DFT results

When Ru2ThB2 in Fddd, No. 70 is calculated with r2SCAN, the calculated density is 10.19 g/cm3, the energy relative to the most stable decomposition products is -51 meV atom⁻¹, the E_coh is 6.82 eV per atom and the DOS at EF is 0.28 per eV per atom.
We ran r2SCAN on Mo15Os in Pm-3m and found that its calculated density is 10.88 g/cm3, its energy relative to the most stable decomposition products is 38 meV atom⁻¹, its E_coh is 5.75 eV per atom and its DOS at EF is 0.77 per eV per atom.
When InPdSb in P4_2/mmc, No. 131 is calculated with r2SCAN, the calculated density is 8.35 g/cm3, the energy relative to the most stable decomposition products is 41 meV atom⁻¹, the E_coh is 3.41 eV per atom and the DOS at EF is 0.32 per eV per atom.
We ran r2SCAN on MgAg2GeO4 in Pc, No. 7 and found that its calculated density is 5.67 g/cm3, its energy relative to the most stable decomposition products is 39 meV atom⁻¹ and its E_coh is 4.32 eV per atom.
We ran r2SCAN on Al14Mg3O24 in Cm, No. 8 and found that its calculated density is 3.61 g/cm3, its energy relative to the most stable decomposition products is 21 meV atom⁻¹ and its E_coh is 6.27 eV per atom.
We ran r2SCAN+U on Mn4CuLi23Cl32 in C2/m, No. 12 and found that its calculated density is 2.40 g/cm3 and its energy relative to the most stable decomposition products is 11 meV atom⁻¹.
We ran r2SCAN on Co5Sc2B4 in Pbam, No. 55 and found that its calculated density is 6.50 g/cm3, its energy relative to the most stable decomposition products is 109 meV atom⁻¹, its E_coh is 5.53 eV per atom and its DOS at EF is 0.24 per eV per atom.
We ran r2SCAN+rVV10 on InY3 in P6_3/mmc, No. 194 and found that its calculated density is 5.51 g/cm3, its energy relative to the most stable decomposition products is 19 meV atom⁻¹, its E_coh is 4.28 eV per atom and its DOS at EF is 0.77 per eV per atom.